Simulation summary

We ran r²SCAN on In₂GaP₃ (#119) (ε_biax = -1% in the (001) plane) and found that its minimum optical phonon frequency ω_min at the Γ point (imaginary modes negative) is 66.84 1/cm.
When an isolated sheet of HfSSe (+3.2% uniaxial strain along the shortest lattice vector, other dimensions fixed) is calculated with MACE-MPA-0 (machine-learned potential), the minimum optical phonon frequency ω_min at the Γ point (imaginary modes negative) is 106.0 1/cm.
We ran PET-OMat-S (machine-learned potential) on Pb₃S₂Se (#139) (ε_biax = +0.5% in the (001) plane) and found that its minimum optical phonon frequency ω_min at the Γ point (imaginary modes negative) is -36.02 1/cm.
When ordered Sn₀.₇₅Si₀.₂₅Se₂ (#12) is calculated with PET-MAD-S 1.6 (machine-learned potential), the minimum optical phonon frequency ω_min at the Γ point (imaginary modes negative) is -124.5 1/cm.
When NbWS₄ (#187) (under biaxial strain of +4.5% in the (0001) plane, other dimensions fixed) is calculated with GFN1-xTB (tight binding), the minimum optical phonon frequency ω_min at the Γ point (imaginary modes negative) is 11.38 1/cm.
When Ni2Cu2InGa (P-6m2) is calculated with MACE-MPA-0 (machine-learned potential), the minimum optical phonon frequency ω_min at the Γ point (imaginary modes negative) is -54.75 1/cm.
When ZrTaSi₄ (#12) is calculated with SevenNet-0 (machine-learned potential), the minimum optical phonon frequency ω_min at the Γ point (imaginary modes negative) is 62.54 1/cm.
When Pb₃C₂Ge (#156) is calculated with PET-OMAD-S (machine-learned potential), the minimum optical phonon frequency ω_min at the Γ point (imaginary modes negative) is 20.57 1/cm.
We ran GGA-PBEsol on praseodymium(III) nitride (PrN) (#225) (ε_biax = +0.5% in the (001) plane) and found that its minimum optical phonon frequency ω_min at the Γ point (imaginary modes negative) is 252.0 1/cm.
When P-aurous bromide (ε_biax = +1.6% in the (001) plane) is calculated with PBE+D3(BJ), the minimum optical phonon frequency ω_min at the Γ point (imaginary modes negative) is 22.41 1/cm, the ⟨ε∞⟩ is 6.073 and the directionally averaged long-wavelength refractive index is 2.464.
When YInN₂ (#164) (lattice parameters set to YScN₂ values) is calculated with GGA-PBEsol, the minimum optical phonon frequency ω_min at the Γ point (imaginary modes negative) is 69.75 1/cm.
We ran PET-MAD-S 1.6 (machine-learned potential) on In2Ga2N3As (Pmm2) and found that its minimum optical phonon frequency ω_min at the Γ point (imaginary modes negative) is 87.99 1/cm.
When copper aluminium ditelluride (CuAlTe₂) (#156) (ε_biax = -1% in the (0001) plane) is calculated with GGA-PBE, the minimum optical phonon frequency ω_min at the Γ point (imaginary modes negative) is 36.72 1/cm.
When rhenium(VI) oxide (ReO₃) (#182) is calculated with GGA-PBEsol, the minimum optical phonon frequency ω_min at the Γ point (imaginary modes negative) is 197.5 1/cm.
When GeTi₂O₆ (#21) is calculated with rigid-ion Morse (force field), the minimum optical phonon frequency ω_min at the Γ point (imaginary modes negative) is 13.17 1/cm.
When Al₂NP (#160) (ε_biax = +3% in the (0001) plane) is calculated with MACE-MPA-0 (machine-learned potential), the minimum optical phonon frequency ω_min at the Γ point (imaginary modes negative) is 158.9 1/cm.